Simulation summary

PBEsol run on L12 Pt3Pd (remark: doubtful) finished: density of states within about 0.4 eV of the Fermi level = 1.506 states/eV per atom, energy of mixing from Pt and Pd in the Fm-3m structure = -21.96 meV/atom
optB88-vdW run on Si2CGe (Cm), neutral Si-on-C antisite, under +2% of biaxial strain in the (10-10) plane (on the ordered crystal's own axes), 32-atom cell finished: density of states within about 0.4 eV of the Fermi level = 0.185 states/eV per atom
GFN1-xTB (tight binding) run on WNbSe4 (No. 187), neutral Nb(W) center, supercell size: 24 atoms (remark: doubtful: it relaxed to a cell whose proportions differ from the given one's by over 8%) finished: density of states within about 0.4 eV of the Fermi level = 0.732 states/eV per atom
vdW-DF-C09 run on A15 AlMo3 finished: density of states within about 0.4 eV of the Fermi level = 0.429 states/eV per atom
PBE run on GaCr3 (No. 223), Hg(Ga) center, doped with 25% mercury finished: density of states within about 0.4 eV of the Fermi level = 0.758 states/eV per atom
r²SCAN run on Ru, neutral V(Ru) center, supercell size: 36 atoms finished: density of states within about 0.4 eV of the Fermi level = 0.826 states/eV per atom
PBE run on PtAg (No. 123) finished: density of states within about 0.4 eV of the Fermi level = 0.702 states/eV per atom, Drude plasma energy (mean over directions) = 6.649 eV, Drude plasma energy (in the basal plane) = 7.392 eV, Drude plasma energy (along c) = 4.832 eV, resistivity times mean free path, ρλ (mean over directions) = 8.744 10⁻¹⁶ Ω m², resistivity times mean free path, ρλ (in the basal plane) = 7.063 10⁻¹⁶ Ω m²
PBEsol run on Ti2SiGe (P2/m), neutral Ti vacancy, 24-atom cell finished: density of states within about 0.4 eV of the Fermi level = 0.697 states/eV per atom
r²SCAN run on WTaS2Se2 (No. 156), neutral V(Ta) center, supercell size: 24 atoms finished: density of states within about 0.4 eV of the Fermi level = 0.234 states/eV per atom
PBE run on In4P2NSb (No. 25), Sn(In) center (next to 2 N), doped with 6.25% tin finished: density of states within about 0.4 eV of the Fermi level = 0.185 states/eV per atom
r²SCAN run on Ti2ZrN3 (No. 71), Mn(Ti) center, doped with 25% manganese finished: density of states within about 0.4 eV of the Fermi level = 0.351 states/eV per atom, spin polarisation near the Fermi level = 4.12 %, net spin moment of the cell = 4.567 μB, largest spin moment on one atom = 4.166 μB
PBEsol run on Al5Mo (No. 2), neutral V(Mo) center, supercell size: 36 atoms finished: density of states within about 0.4 eV of the Fermi level = 0.303 states/eV per atom
PBEsol run on ThOs2B2 (Fddd), barium atom occupying a thorium lattice site, 1 in 6 finished: density of states within about 0.4 eV of the Fermi level = 0.336 states/eV per atom
PBE run on Si4Ge3C (No. 156) finished: density of states within about 0.4 eV of the Fermi level = 0.118 states/eV per atom, energy of mixing from SiC and SiGe in the P63mc structure = 334.2 meV/atom
optB88-vdW run on Sr4Ba (No. 166), neutral Sr(i) center, supercell size: 35 atoms finished: density of states within about 0.4 eV of the Fermi level = 1.353 states/eV per atom
PBE run on Ga2PSb (No. 160), neutral H(i) center, supercell size: 28 atoms finished: density of states within about 0.4 eV of the Fermi level = 0.131 states/eV per atom
PBE run on Hf5C3N2 (No. 12), S(C) center (site 1 of 2), 1-in-9 replacement finished: density of states within about 0.4 eV of the Fermi level = 0.230 states/eV per atom
revPBE run on W4ZrHf (No. 216), neutral W(Zr) center, supercell size: 24 atoms finished: density of states within about 0.4 eV of the Fermi level = 0.473 states/eV per atom
r2SCAN+rVV10 run on MoTaN2 (No. 156), P(N) center (site 2 of 4), 1-in-16 replacement finished: density of states within about 0.4 eV of the Fermi level = 0.307 states/eV per atom
revPBE run on Al8Cu4NiCoPt2 (No. 42) finished: density of states within about 0.4 eV of the Fermi level = 0.323 states/eV per atom, energy of mixing from PtNiCu2Al4 and PtCoCu2Al4 in the Pmm2 structure = 0.565 meV/atom
PBEsol run on Pd2CaAs2 (No. 139), neutral As(Pd) center, supercell size: 25 atoms finished: density of states within about 0.4 eV of the Fermi level = 0.365 states/eV per atom
AM05 run on VO2(R) finished: density of states within about 0.4 eV of the Fermi level = 0.544 states/eV per atom, spin polarisation near the Fermi level = 68.97 %, largest spin moment on one atom = 0.977 μB
vdW-DF-cx run on Cu3Co2IrMoW (No. 6) finished: density of states within about 0.4 eV of the Fermi level = 0.880 states/eV per atom
PBEsol run on TaNb3C2N2 (Pm) finished: density of states within about 0.4 eV of the Fermi level = 0.482 states/eV per atom
PBEsol run on InTi2C MAX phase, neutral V(C) center, supercell size: 32 atoms finished: density of states within about 0.4 eV of the Fermi level = 0.471 states/eV per atom
r²SCAN run on NbTiSi4 (No. 22) finished: density of states within about 0.4 eV of the Fermi level = 0.263 states/eV per atom
BLYP run on Cu2Co (No. 225), Ru(Co) center, doped with 25% ruthenium finished: density of states within about 0.4 eV of the Fermi level = 1.226 states/eV per atom, spin polarisation near the Fermi level = -66.13 %, net spin moment of the cell = 5.864 μB, largest spin moment on one atom = 1.476 μB
optB88-vdW run on MoWTe4 (No. 11), neutral V(W) center, supercell size: 24 atoms finished: density of states within about 0.4 eV of the Fermi level = 0.478 states/eV per atom
revPBE run on NiCo2Fe (No. 160) finished: density of states within about 0.4 eV of the Fermi level = 1.052 states/eV per atom, spin polarisation near the Fermi level = -61.64 %, largest spin moment on one atom = 2.543 μB
PBE+D3(BJ) run on AgAu2 (Immm) finished: density of states within about 0.4 eV of the Fermi level = 0.264 states/eV per atom
LDA run on Ti2CN (No. 166), neutral V(C) center, supercell size: 32 atoms finished: density of states within about 0.4 eV of the Fermi level = 0.328 states/eV per atom
SCAN run on Cu2SnBi (P-6m2), neutral Bi-on-Cu antisite, 32-atom cell finished: density of states within about 0.4 eV of the Fermi level = 0.322 states/eV per atom